Simulation summary

* bulk solid LaCl$_{3}$ [P63/m], etch reaction LaCl3(s) + 3 CH3SH(g) → La(SCH3)3(g) + 3 HCl(g): HSE06-D3(BJ)//r2SCAN+rVV10 (remark: only r2SCAN+rVV10 has a lab check's verdict) overall ΔE per removed atom 6.13 eV